| compound | symmetry | system | method | remark | formation energy [eV] |
|---|---|---|---|---|---|
| Ir9ZrSc2 | P4/mmm | V_Ir[0] defect (site 3 of 4), 24-atom cell, chemical potentials of the pure elements | r2SCAN | - | 2.45 |
| Co13V3 | Amm2 | Vac_Co[0] defect (site 7 of 7), 32-atom supercell, V-rich conditions | WC | doubtful: it includes the strain energy of another functional's geometry | 2.05 |
| SnZnCa2 | P4/mmm | V_Ca[0] defect, 32-atom cell, chemical potentials of the pure elements | r2SCAN+D3(BJ)-ATM | - | 1.80 |
| BiAu4Pd3 | I4/mmm | V_Bi[0] defect, 32-atom cell, chemical potentials of the pure elements | SOGGA | doubtful: it includes the strain energy of another functional's geometry | 2.20 |
| GaZn8Mg3 | Cm | V_Mg[0] defect (next to 1 Ga, 3 Mg and 12 Zn), 36-atom cell, chemical potentials of the pure elements | HSE06 | doubtful: it includes the strain energy of another functional's geometry | 0.91 |
| Pt8Mn | I4/mmm | V_Pt[0] defect (next to 2 Mn and 10 Pt), 27-atom supercell, Mn-rich conditions | SevenNet-0 (machine-learned potential) | - | 0.95 |
| AlFeRuMn | R3m | V_Fe[0] defect, 32-atom cell, chemical potentials of the pure elements | BLYP | doubtful: it includes the strain energy of another functional's geometry | 1.06 |
| Sn2CdBeAs4 | I-42m | V_Be[0] defect, 32-atom cell, chemical potentials of the pure elements | HSE06 | doubtful: it includes the strain energy of another functional's geometry | 2.59 |
| GaCu2Mn | P4/mmm | Mn_Cu[0] defect, 32-atom cell, chemical potentials of the pure elements | optPBE-vdW | doubtful: it includes the strain energy of another functional's geometry | 0.41 |
| RuThSi3 | I4mm | V_Si[0] defect (5-fold site), 25-atom cell, chemical potentials of the pure elements | r2SCAN | - | 1.77 |
| Zn6TaTi2 | P6/mmm | V_Ti[0] defect, 27-atom cell, chemical potentials of the pure elements | MACE-MPA-0 (machine-learned potential) | - | 1.65 |
| Ga3CuIr4La2 | P-4m2 | La_Ga[0] defect (4-fold site), 30-atom cell, chemical potentials of the pure elements | vdW-DF | doubtful: it includes the strain energy of another functional's geometry | 1.41 |